{"formula": "zircon-type VTmO4", "case": "holes", "xc": "r2SCAN with spin–orbit coupling", "Seebeck coefficient (1e+18 cm⁻³ doping, 600 K) [μV/K]": 814, "Seebeck coefficient (1e+19 cm⁻³ doping, 600 K) [μV/K]": 616, "Seebeck coefficient (1e+20 cm⁻³ doping, 600 K) [μV/K]": 418, "Seebeck coefficient (1e+21 cm⁻³ doping, 600 K) [μV/K]": 230}
{"formula": "olivine MnLiPO4", "xc": "r2SCAN+U", "maximum phonon wavenumber [cm-1]": 1161, "highest LO phonon frequency at Γ [cm-1]": 1161, "average phonon frequency [cm-1]": 448, "first-moment Debye temperature [K]": 859, "maximum phonon gap width Δω_max [cm-1]": 295, "zero-point vibrational energy [meV per atom]": 83.3}